{"formula": "Ti4GeSi7", "sg": "I212121", "xc": "r²SCAN", "average on-site harmonic force constant for titanium [N/m]": 229, "average on-site harmonic force constant for germanium [N/m]": 148, "average on-site harmonic force constant for silicon [N/m]": 136}
{"formula": "Ba2BiFeS5", "sg": "Pnma", "xc": "r2SCAN+rVV10", "average on-site harmonic force constant for barium [N/m]": 64, "average on-site harmonic force constant for bismuth [N/m]": 115, "average on-site harmonic force constant for iron [N/m]": 204, "average on-site harmonic force constant for sulfur [N/m]": 97}